First-principles data

## a-SiO2 with an OH site density of 4.1 sites/nm², reaction O-[C5H13O2Si]* + MoF6 → O-MoF5* + [C5H13O2Si]F at a full inhibitor layer of trimethoxy(propyl)silane (bound by Si(nPr)(OMe)3 + H* → SiC5H13O2* + CH4O; 2.8 per nm²), less one molecule per cell,, simulation cell cross-section 1.45 nm²
rev-vdW-DF2//r²SCAN+rVV10 results
remark: not checked against measurements; from a constrained structure, not a true saddle; one patch of a glass that a learned potential made; the slab has a lower form
transition-state energy relative to the separated reactants: 1.48 eV
activation barrier from the adsorbed state: 1.92 eV